First-principles data

DD-RSH-CAM run on cristobalite-like GeSe2 (I-42d), Ar_i (remark: this charge state isn't settled) finished: distance from the Ar atom to its nearest neighbour, Se (charge +2) = 2.77 Å, distance from the Ar atom to its nearest neighbour, Se (charge 0) = 2.96 Å, distance from the Ar atom to its nearest neighbour, Se (charge -2) = 3.03 Å